Calculated properties

At the DFT-r2SCAN level, BLaPtRh₂ (space group P4/mmm, #123) shows an average DOS within approximately ±0.4 eV of the Fermi level of 0.211 states/eV per atom.
According to DFT-r2SCAN, Cd₂Mn₆V₃Zn (space group Cmmm, #65) (remark: doubtful) has an average DOS within approximately ±0.4 eV of the Fermi level of 0.425 states/eV per atom, a spin polarization near EF of 2.11 %, a maximum zone-centre phonon frequency ω_max of the modelled cell of 258.6 cm-1, a maximum spin magnetic moment on a single atom of 3.735 Bohr magnetons and an energy of mixing ΔE_mix (reference states: VMn₂Zn and VMn₂Cd, both in space group P4/mmm) of 17.46 meV/atom.
At the DFT-PBEsol level, CoIr₃La₂Ti₄ (space group Amm2, #38) shows an average DOS within approximately ±0.4 eV of the Fermi level of 0.872 states/eV per atom, a shear modulus (VRH average) of 32.97 GPa, a modulus of elasticity (Hill average) of 91.58 GPa, a maximum zone-centre phonon frequency ω_max of the modelled cell of 327.0 cm-1, an energy of mixing ΔE_mix (reference states: LaTi₂Ir₂ and LaTi₂Co₂, both in space group I4/mmm) of 0.862 meV/atom and a Poisson's ratio (Voigt–Reuss–Hill average) of 0.389.
According to vdW-DF-cx, CoPdNi2N (space group P4/mmm) (remark: not the ground state) has an average DOS within approximately ±0.4 eV of the Fermi level of 1.402 states/eV per atom and a maximum spin magnetic moment on a single atom of 1.339 Bohr magnetons.
At the DFT-HSE06 level, MoP (space group P-6m2) shows an average DOS within approximately ±0.4 eV of the Fermi level of 0.311 states/eV per atom.
According to DFT-r2SCAN, La3YPSbBi2 (space group Pm) has an average DOS within approximately ±0.4 eV of the Fermi level of 0.151 states/eV per atom, a maximum zone-centre phonon frequency ω_max of the modelled cell of 202.8 cm-1 and an energy of mixing ΔE_mix (reference states: La₄PSbBi₂ and Y₄PSbBi₂, both in space group P2/m) of 5.603 meV/atom.
At the DFT (LDA) level, Al₃As₇Ga₂Sb₂ (space group R3m, #160) shows an average DOS within approximately ±0.4 eV of the Fermi level of 0.350 states/eV per atom.
According to DFT-r2SCAN, BiGa₆N₂P₂Sb (space group P1, #1) has an average DOS within approximately ±0.4 eV of the Fermi level of 0.129 states/eV per atom, a maximum zone-centre phonon frequency ω_max of the modelled cell of 578.1 cm-1 and an energy of mixing ΔE_mix (reference states: Ga₃NPSb and Ga₃NPBi, both in space group Cm) of 2.685 meV/atom.
At the DFT (LDA) level, Au₂NiPdSn₈ (space group I4/mmm, #139) shows an average DOS within approximately ±0.4 eV of the Fermi level of 0.463 states/eV per atom.
At the AM05 level, Pb₅Pt₆Sn (space group R32, #155) (-1.5% biaxial strain parallel to (0001)) shows an average DOS within approximately ±0.4 eV of the Fermi level of 0.455 states/eV per atom.
According to DFT-PBEsol, Co3Pd (space group Immm) has an average DOS within approximately ±0.4 eV of the Fermi level of 1.065 states/eV per atom, a spin polarization near EF of -68.61 % and a maximum spin magnetic moment on a single atom of 1.785 Bohr magnetons.
At the DFT-r2SCAN level, C₄Mo₃Ti₄V (space group R3m, #160) shows an average DOS within approximately ±0.4 eV of the Fermi level of 0.769 states/eV per atom.
According to HSEsol, RuTi (space group Cmmm, #65) has an average DOS within approximately ±0.4 eV of the Fermi level of 0.593 states/eV per atom.
According to LDA+U, Cs₂F₄Nb (space group I4/mmm, #139) (with the lattice vectors of Cs₂VF₄) has an average DOS within approximately ±0.4 eV of the Fermi level of 0.704 states/eV per atom.
At the WC level, SSc₂Te₂ (space group C2/c, #15) shows an average DOS within approximately ±0.4 eV of the Fermi level of 0.121 states/eV per atom.
At the DFT (LDA) level, Al₄AsN₂P (space group Cm, #8) shows an average DOS within approximately ±0.4 eV of the Fermi level of 0.108 states/eV per atom.
According to DFT-PBEsol, ZnIr2Sn2 (space group C2/m) has an average DOS within approximately ±0.4 eV of the Fermi level of 0.426 states/eV per atom.
According to DFT-r2SCAN, TaNiCo2Cu2 (space group Imm2) has an average DOS within approximately ±0.4 eV of the Fermi level of 0.787 states/eV per atom, a spin polarization near EF of -37.77 %, a maximum zone-centre phonon frequency ω_max of the modelled cell of 423.7 cm-1, a maximum spin magnetic moment on a single atom of 1.457 Bohr magnetons and an energy of mixing ΔE_mix (reference states: TaNiCu₄ and TaNiCo₄, both in space group F4̄3m) of 67.03 meV/atom.
At the DFT (LDA) level, AlC₂W₂Zr (space group P6₃/mmc, #194) shows an average DOS within approximately ±0.4 eV of the Fermi level of 0.449 states/eV per atom.
At the DFT-r2SCAN level, InNi₉Sb₂ (space group P3̄m1, #164) shows an average DOS within approximately ±0.4 eV of the Fermi level of 0.658 states/eV per atom.
At the DFT-r2SCAN level, Au₂CuLa₃Pt₆ (space group C2/m, #12) shows an average DOS within approximately ±0.4 eV of the Fermi level of 0.303 states/eV per atom, a shear modulus (VRH average) of 16.73 GPa, a modulus of elasticity (Hill average) of 48.15 GPa, a maximum zone-centre phonon frequency ω_max of the modelled cell of 163.4 cm-1, an energy of mixing ΔE_mix (reference states: LaPt₂Au and LaPt₂Cu, both in space group P4/mmm) of 3.242 meV/atom and a Poisson's ratio (Voigt–Reuss–Hill average) of 0.439.
According to LAK, Sn2GeSi9 (space group P3m1) (+1.2% uniaxial strain along [0001]) has an average DOS within approximately ±0.4 eV of the Fermi level of 0.089 states/eV per atom, a strain energy per atom of 1.889 meV/atom and an axial stress under uniaxial loading (tensile positive) of 2.184 GPa.
According to optB88-vdW, Ag₃Bi₆Ni₂Pt (space group R3̄, #148) (-0.5% biaxial strain parallel to (0001)) has an average DOS within approximately ±0.4 eV of the Fermi level of 0.398 states/eV per atom.
According to HISS, NiPd₈RuV₂ (space group C2/m, #12) (uniaxial [010] strain of +2.4%, laterally clamped) has an average DOS within approximately ±0.4 eV of the Fermi level of 0.626 states/eV per atom.